First-principles data

1. Al5 Ga1 Ni6 (Cmmm, no. 65): DFT (LDA) (remark: doubtful: it includes the strain energy of another functional's geometry) formation energy -0.64 eV/atom
2. Ca1 Fe2 Ni3 (P6/mmm, no. 191), Na_Ca, site fraction 1/6: DFT-PBEsol N(E) within ~0.4 eV of E_F 0.774 states/eV per atom, spin polarisation in the vicinity of the Fermi level -56.39 %, total magnetic moment per cell 42.54 μ_B, maximum site-projected spin moment 2.736 μ_B
3. Ag4 Al1 Au5 (P4/mmm, no. 123): PET-MAD-S 1.6 (machine-learned potential) frequency of the lowest Γ-point optical mode (negative values denote imaginary frequencies) 27.66 cm^-1
4. Co1 Fe3 Mn1 (100) surface (Imm2, no. 44), thickness t = 4.8 Å: HISS (remark: doubtful: the cells may differ in a second way, such as a distortion that only some of them made, so their differences needn't come from the stated change) E_vac − E_F 3.75 eV
5. Cu2SiS3 (Imm2), (010) surface, 10.8 Å film: HISS electron affinity χ 3.90 eV
6. Ca3Cu7MgZn (R3m): DFT-PBEsol bulk elastic modulus 75 GPa
7. B1 Ga1 Ta4 (101) surface (P4/mcc, no. 124), thickness t = 9.6 Å: HSE12 N(E) within ~0.2 eV of E_F 0.443 states/eV per atom
8. L12 trinickel aluminide (311) surface, thickness t = 5.3 Å: DFT-r2SCAN N(E) within ~0.2 eV of E_F 0.793 states/eV per atom, spin polarisation in the vicinity of the Fermi level -56.19 %, maximum site-projected spin moment 0.595 μ_B
9. Co2 Ni1 Pt2 (Amm2, no. 38): DFT-r2SCAN N(E) within ~0.4 eV of E_F 0.817 states/eV per atom, spin polarisation in the vicinity of the Fermi level -62.57 %, isotropic shear modulus μ (Hill approximation) 89.10 GPa, Hill-averaged Young's modulus 236.5 GPa, maximum site-projected spin moment 2.146 μ_B, mixing energy relative to Co2Pt3 and Co2Ni3 in the I4/mmm structure 1.406 meV atom⁻¹
10. Ag1 Ga1 O1 S1 (001) surface (P21/c, no. 14), thickness t = 5.8 Å: DFT-PBEsol valence band maximum below the vacuum level 6.07 eV
11. Ca4 Ge1 Pt4 Si3 (R3, no. 146): rev-vdW-DF2 theoretical energy band gap 0.00 eV
12. Cd1 Mg1 Te2 (Pmm2, no. 25), Bi_Te (site 6 of 6), doped with 16.7% bismuth: DFT-r2SCAN (remark: doubtful) total magnetic moment per cell 0.333 μ_B, maximum site-projected spin moment 0.131 μ_B
13. La2 Mg1 Mn1 O6 (11-20) surface (R-3, no. 148), thickness t = 8.2 Å: DFT-r2SCAN magnetic moment 0.30 Bohr magnetons per atom
14. PdSe (palladium(II) selenide) (P42/mmc, no. 131): DFT-HSE06 (remark: doubtful: it includes the strain energy of another functional's geometry) formation energy -0.52 eV/atom
15. In1 Ti3, slab cut parallel to the (001) plane, approximately 10 Å in thickness, {10-10}-oriented with respect to the parent hexagonal axes: DFT-PBEsol N(E) within ~0.2 eV of E_F 1.131 states/eV per atom
16. WNi5PtCu5 (Cm): SevenNet-l3i5 (machine-learned potential) V/N 12.1 Å³/atom
17. Ba1 Cs2 I4 (010) surface (C2/m, no. 12), thickness t = 10.2 Å: DFT-HSE06 electron affinity χ 1.93 eV
18. Cd3 Se4 Zn1 (Pm, no. 6), neutral Vac_Se (site 1 of 4), 32-atom host supercell, chemical potentials taken from the elemental phases: DFT-PBEsol formation enthalpy 2.54 eV
19. Br5 Cs2 F1 Re1 (100) surface (I4mm, no. 107), thickness t = 7.5 Å: r2SCAN+D3(BJ) (remark: not the ground state) maximum site-projected spin moment 1.621 μ_B
20. Al2 Au2 Ba1 Mg1 (P-3m1, no. 164): MS-B86bl N(E) within ~0.4 eV of E_F 0.411 states/eV per atom
21. Cd1 Hg3 Se1 Te3 (Amm2, no. 38), Bi_Hg (next to 1 Se and 3 Te), site fraction 1/12: DFT-r2SCAN lattice constant a 4.583 Å, b 9.256 Å, unit-cell parameter c 13.06 Å, average distance from the impurity site to the 4 nearest atoms 2.999 Å, volumetric strain based on volume per atom 2.251 %
22. Co1 Ge2 Zr3 (100) surface (Pnma, no. 62), thickness t = 16.0 Å: DFT-HSE06 (remark: doubtful: it includes the strain energy of another functional's geometry) surface formation energy 1.81 J/m2
23. Ta1 Te8 V3 (P-6m2, no. 187), Sb_Te (site 4 of 4), site fraction 1/24: HSE06+D3(BJ) (remark: doubtful) total magnetic moment per cell 12.25 μ_B
24. Au2 Ba1 O2 (I41/amd, no. 141), neutral H_i, 30-atom host supercell, chemical potentials taken from the elemental phases: DFT-PBEsol (remark: doubtful) formation enthalpy 0.55 eV